Computed values

## scandium monogermanide (ScGe), (001)-oriented film, about 10 Å thick, with Zr for the outermost Sc
GGA-PBEsol results
density of states within about 0.2 eV of the Fermi level: 0.508 states/eV per atom

## zirconium tungstate (ZrW<sub>2</sub>O<sub>8</sub>), substitutional As impurity at the O site (AsO) (1-fold site) in a sheet, 1 in 24
GGA-PBEsol results
remark: doubtful
electron affinity: 6.31 eV

## MgLaPd2Ge2 (P-3m1)
r²SCAN results
energy of formation: -0.82 eV per atom

## Mo<sub>2</sub>WTaSe<sub>8</sub> (No. 8), neutral missing Se atom (VSe) (site 8 of 8), 24-atom cell, from the pure elements
r²SCAN results
remark: doubtful: it includes the strain energy of another functional's geometry
defect formation energy: 2.73 eV

## Al<sub>6</sub>Cu<sub>3</sub>Rh (No. 156)
r²SCAN results
lattice constant a: 4.140 Å
lattice constant c: 9.965 Å
density: 5.113 g/cm³
mean distance to the nearest neighbour: 2.463 Å
shortest distance between two atoms: 2.424 Å

## MnRbSe<sub>2</sub> (No. 119)
LDA results
density of states within about 0.4 eV of the Fermi level: 0.455 states/eV per atom
spin polarisation near the Fermi level: 98.37 %
largest spin moment on one atom: 4.053 μB

## HfCo2P2 (P-3m1)
r2SCAN+rVV10 results
volume: 13.6 Å³ per atom

## RuAg2Zn5 (Fmmm), neutral Ru vacancy, 32-atom cell
PBEsol+DMFT results
largest lasting moment of a d shell in the paramagnet: 0.114 μB
largest instantaneous moment of a d shell: 1.323 μB

## Ni<sub>2</sub>CoRu (No. 166)
optPBE-vdW results
net moment: 0.60 μB per atom

## Ti<sub>4</sub>MgN<sub>5</sub> (010) surface (No. 71), 8.4 Å film
r²SCAN results
work function: 2.74 eV

## Fe2Co (P-3m1), (10-10) surface, 10.3 Å film
GGA-PBEsol results
net moment: 2.33 μB per atom

## MnIr4Ga3 (I4/mmm), Fe substituting for Mn, 1 in 4
r²SCAN results
lattice constant a: 4.276 Å
lattice constant c: 12.10 Å
mean distance from the doped site to its 8 nearest neighbours: 2.609 Å
change in volume per atom: -0.197 %

## Cu8Al3 (C2/m), Pb substituting for Al (next to 1 Al and 11 Cu), 16.7% Pb
r²SCAN results
density of states within about 0.4 eV of the Fermi level: 0.262 states/eV per atom

## PbSrBaF<sub>6</sub> (No. 44)
MGGAC results
mean electron mass: 0.89 electron masses

## ZnSrLiF<sub>6</sub> (No. 149)
HSE12s results
calculated band gap: 0.00 eV

## Cu<sub>2</sub>FeSc<sub>8</sub> (110) surface (No. 12), 13.4 Å film
HSE results
calculated band gap: 0.00 eV

## CrMo<sub>2</sub>WN<sub>4</sub> (No. 187)
r²SCAN results
density of states within about 0.4 eV of the Fermi level: 0.521 states/eV per atom

## MgNi2In (P4/mmm)
r2SCAN+SOC results
density of states within about 0.4 eV of the Fermi level: 0.541 states/eV per atom

## ordered Cd<sub>0.875</sub>Hg<sub>0.125</sub>S<sub>0.875</sub>Se<sub>0.125</sub> (No. 160), neutral interstitial Cu atom (Cu<sub>i</sub>), 48-atom cell, from the pure elements
HSE results
remark: doubtful: it includes the strain energy of another functional's geometry
defect formation energy: 1.71 eV

## BiZr<sub>8</sub> (001) surface (No. 139), 8.4 Å film
r²SCAN results
work function: 3.56 eV

## W<sub>3</sub>VTa<sub>2</sub> (No. 123)
r2SCAN+SOC results
density of states within about 0.2 eV of the Fermi level: 0.794 states/eV per atom

## Rh6In3B2Sn2 (P-62m)
HSEsol results
density of states within about 0.4 eV of the Fermi level: 0.273 states/eV per atom

## HfSb2 (Pnnm), (010) surface, 18.7 Å film
HISS results
work function: 5.16 eV

## TiVO4 (I41md), (100) surface, 9.7 Å film
HSE results
remark: doubtful
calculated band gap: 0.36 eV

## TaSn3S7Se (P3m1)
HISS results
density of states within about 0.4 eV of the Fermi level: 0.142 states/eV per atom

## In<sub>6</sub>NP<sub>3</sub>As<sub>2</sub> (No. 6)
r²SCAN results
lattice constant a: 7.139 Å
lattice constant b: 4.114 Å
lattice constant c: 10.06 Å

## ZnRb<sub>2</sub>AsH (No. 11), substitutional Al impurity at the Zn site (AlZn), 1 in 6
LDA results
net spin moment of the cell: 1 μB
largest spin moment on one atom: 0.356 μB

## Ni<sub>2</sub>Pd<sub>13</sub> (No. 2), neutral missing Pd atom (VPd) (site 4 of 7), 30-atom cell
GGA-PBEsol results
density of states within about 0.4 eV of the Fermi level: 1.580 states/eV per atom
spin polarisation near the Fermi level: -28.44 %
net spin moment of the cell: 11.11 μB
largest spin moment on one atom: 0.988 μB

## 3R-CuLaO<sub>2</sub>, substitutional Cr impurity at the Cu site (CrCu), 1 in 8
r2SCAN+rVV10 results
net spin moment of the cell: 5 μB

## Sc<sub>3</sub>BC<sub>3</sub> (No. 123), neutral missing C atom (VC) (next to 6 Sc), 28-atom cell
HSE results
density of states within about 0.4 eV of the Fermi level: 0.222 states/eV per atom

## Ga<sub>2</sub>GeTe (110) surface (No. 122), 12.6 Å film
r²SCAN results
surface energy: 0.61 J/m²

## Zr<sub>3</sub>S<sub>2</sub>Se<sub>4</sub>, neutral missing Zr atom (VZr) (next to 4 S and 2 Se) in a sheet, 27-atom cell
r²SCAN results
height between the outermost atoms: 3.643 Å
mean outward shift of the defect site's first shell of neighbours: 0.365 Å
largest shift of a host atom: 1.665 Å